Q: What does transition-state theory on r²SCAN+rVV10 give for the reaction H2(g) + Cl* → H* + HCl(g) (exchange with a surface group; the two bonds swap partners) at a surface Si atom on Cl-covered Si(001)-2×1, strained by −1.5% in its plane (2.29 nm² cell) (remark: not checked against measurements)?
A: The log₁₀ of the rate of crossing the barrier from the gas, per free site, in s⁻¹, at p = 1 Torr and T = 400 °C is -11.1, the log₁₀ of the rate of crossing the barrier from the gas, per free site, in s⁻¹, at p = 1 Torr and T = 600 °C is -7.6, the log₁₀ of the rate of crossing the barrier from the gas, per free site, in s⁻¹, at p = 1 Torr and T = 800 °C is -5.4 and the log₁₀ of the rate of crossing the barrier from the gas, per free site, in s⁻¹, at p = 1 Torr and T = 1000 °C is -3.8.